Formula, Symmetry, System, Theory, Result
Hg3WN4, "I-42m, tetragonal", uniaxially strained by +1% along [001], DFT (PBEsol), mean density of states in a window of roughly ±0.2 eV centred on EF 0.152 states/eV per atom; E(ε) − E(0) 0.252 meV per atom; uniaxial stress σ (positive in tension) 0.580 GPa
TiMn2Fe5, I4/mmm, -3% biaxial strain in the (001) plane, SevenNet-l3i5 (machine-learned potential), cell volume per atom 11.1 Å3/atom
CoPd3, "Cmmm, orthorhombic", -, PET-OMat-S (machine-learned potential), incompressibility 148 GPa
Mg2LiAlTe4, "I-42m, tetragonal", -, DD-r2SCANH, computed minimum direct energy gap 3.816 eV